Computed values

At the r2SCAN+rVV10 level, the reaction HfCl4 → HfCl3* + Cl* at a full inhibitor layer of (dimethylamino)trimethylsilane (bound by SiMe3(NMe2) → SiC5H14N* + ½ H2; 1.9 per nm²) on bare Ru(0001) surface (1.57 nm² cell) (remark: not checked against measurements; the inhibitors move aside, over an unknown barrier) shows an energy change of reaction from isolated reactants to adsorbed products of -1.84 eV.